Hf in place of one Si atom in the top plane of the Si-terminated PtSi(011) surface, axes b < a < c by rev-vdW-DF2 (remark: this method missed its lab check on pure metals) -> E_f(Hf_Si) with respect to solid Hf and Si 0.31 eV, ΔE_seg (this site minus the equivalent site at 5.1 Å depth) 0.14 eV
aqueous acid attack by H3O⁺ on cluster-modeled GaP (Ga(OH)2(H2O)-PH2) with hydrolytic Ga-P bond rupture, no further explicit waters, etchant at 1 mol/L, hydrolysis by PBE0-D3(BJ)/SMD//B3LYP-D4 (remark: this method missed its lab check; the change with temperature is unreliable; the metal has fewer neighbors than in many solids, so may react far more easily than its film; the metal may hold too few waters; with so few waters the separated reactants lie too high, so the etchant seems too reactive; ωB97M-V's barriers on metals are below measured ones) -> lg(k/s⁻¹) per bond from Eyring theory at 80 °C and c(etchant) = 1 mol/L 2.3, lg(k/s⁻¹) per bond from Eyring theory at 160 °C and c(etchant) = 1 mol/L 4.2